At the r2SCAN on r2SCAN+rVV10 geometries level, a surface Ru atom (bonded to O and 9 Ru, and to B of the adsorbate; 1.1 Å below the adsorbate-free surface's top heavy atom) beside intact adsorbed BCl3 on Ru(0001)-(2×2) with 0.25 ML of O in hcp sites (adsorbed at a surface density of 0.99 × 10¹⁴ per cm²) (remark: at best metastable, as a reacted form is lower) shows a ground-state Bader charge of Ru of 0.14 e and a Q<sub>Bader</sub> of Ru (final state, incl. core-hole charge) of -0.20 e.